{"formula": "Ge₃C", "sg": "P3̄m1, No. 164", "xc": "hybrid DFT (HSE06)", "density of states within about 0.2 eV of the Fermi energy [states/eV per atom]": 0.053}